Simulation summary

Calculations on monoclinic Zr3Sb2O10 (Pc) with HSE06 hybrid DFT yield a calculated band gap of 2.8 eV. Calculations on FeCoPd2As2 (P-4m2) with r2SCAN meta-GGA yield a calculated band gap of 0.0 eV. Calculations on BaAlO4 (P1) with r2SCAN meta-GGA yield a calculated band gap of 0.3 eV. Calculations on triclinic Al2Ba2Te5 (P1) with r2SCAN meta-GGA yield a calculated band gap of 1.6 eV. Calculations on triclinic TaSrSO7 (P-1) with r2SCAN meta-GGA yield a calculated band gap of 1.7 eV. Calculations on hexagonal CoCu2Se3 (P63/mmc) with HSE06+D3 yield a calculated band gap of 0.0 eV. With r²SCAN+rVV10, we obtain for trigonal Be2ZnTe3 (P31) a calculated band gap of 2.3 eV. Calculations on tetragonal ScBi2LaO6 (I4mm) with r²SCAN+rVV10 yield a calculated band gap of 2.8 eV.